Simulation summary

When unstrained GeO2 (hexagonal, quartz type, P3121) is measured, the band gap is 6.6 eV.
Task: estimate the HSE06 hybrid DFT result for α-quartz GeO2 (-0.75% uniaxial strain along [11-20]).
Answer: computed band gap 5.1 eV

Q: What does PET-MAD-S 1.6 (machine-learned potential) give for TaW2 [I4/mmm]?
A: The formation energy per atom is -0.1 eV per atom.

Task: estimate the TPSS result for fcc Ir (at 8 GPa).
Answer: DOS within ~0.2 eV of EF 0.876 states/eV per atom and average vF 8.163 10⁵ m/s

Task: estimate the optB86b-vdW result for a two-dimensional structure of MnFeP2Se6 (on the lattice of MnFeP2S6).
Answer: net magnetic moment μ 0.5 μB/atom

When unstrained CdSe (α, P63mc) is measured, the band gap is 1.74 eV (298 K).
Q: What does DFT-LDA give for wurtzite CdSe [P6_3mc] (-1% uniaxial strain along [0001])?
A: The computed band gap is 0.5 eV.

Q: What does DFT (PBE) give for Ni3Fe [I4/mmm]?
A: The formation energy per atom is -0.1 eV per atom.

Q: What does DFT (PBE) give for LiNbO2 [P63/mmc] (at 4.5 GPa)?
A: The computed band gap is 1.7 eV.

Task: estimate the MACE-MPA-0 (machine-learned potential) result for GeTiO3 [Pm-3m].
Answer: wavenumber of the lowest-lying optical phonon at the Brillouin zone centre (negative if imaginary) -269.7 1/cm